First-principles data

[HSE06+D3] triclinic Te4O6Cl3F (P1, no. 1): mean nearest-neighbor distance dNN(Cl) = 2.392 Å
[HSE] monoclinic RaPtBr3Cl3 (Cm, no. 8): mean nearest-neighbor distance dNN(Cl) = 2.332 Å, mean nearest-neighbor distance dNN(Br) = 2.464 Å